{"formula": "NbPd6Cu intermetallic", "sg": "Amm2, no. 38", "xc": "DFT (PBEsol)", "electronic density of states near the Fermi level (within about 0.4 eV) [states/eV per atom]": 0.755, "ΔE vs. P4/mmm order [meV atom⁻¹]": 6.592}
{"formula": "zirconium tantalum molybdenum sulfide ZrTaMo2S8", "sg": "Pmm2, no. 25", "case": "+2% biaxial strain in the (010) plane, other dimensions held", "xc": "rev-vdW-DF2", "computed electronic band gap [eV]": 0.00}
{"formula": "indium tantalum oxide In4Ta2O11", "sg": "P-1, no. 2", "case": "on the lattice of Bi4Ta2O11", "xc": "hybrid DFT (HSE06)", "computed Eg (direct) [eV]": 3.031}
{"formula": "FeO6Sb2", "sg": "P312, no. 149", "xc": "DFT (PBEsol)", "electronic density of states near the Fermi level (within about 0.4 eV) [states/eV per atom]": 0.317, "spin polarisation in the vicinity of the Fermi level [%]": -74.08, "highest spin magnetic moment among all atomic sites [Bohr magnetons]": 3.677, "relative energy vs. the P-31m ordering with 67% heteroatomic pairs [meV atom⁻¹]": -20.36}